DFT (PBEsol) gives Si_C in tetragonal La3Rh2C2N3 in I4/mmm (1 out of 10) a substitution energy of -1.88 eV.

MACE-MPA-0 (machine-learned potential) gives rhombohedral BaPb2Nb2O8 in R3m a highest zone-centre vibration of the computed cell of 853.7 cm⁻¹.

GW (G0W0@r2SCAN) predicts that Cl_O in cubic Cs3TeO4F in P-43m (1 out of 16) (remark: doubtful) has a calculated widest gap near the Fermi level of 3.241 eV.

r2SCAN meta-GGA predicts that orthorhombic Fe6In2Sn3Pb in Imm2 (remark: not the ground state) has a density of 8.394 g/cm³, a mean distance to the nearest neighbour of 2.665 Å, a lattice constant a of 5.342 Å, a lattice constant b of 9.028 Å, a lattice constant c of 9.255 Å and a mean distance from Sn to its 6 nearest neighbours of 2.723 Å.